Simulation summary

* tetragonal CdSn₃Se₄ (space group P4/mmm): PBEsol density of states within about 0.2 eV of the Fermi level 0.122 states/eV per atom, shear modulus (Hill average) 27.54 GPa, Young's modulus (Hill average) 71.26 GPa, elastic constant C11 91.53 GPa, elastic constant C12 56.95 GPa, elastic constant C13 20.73 GPa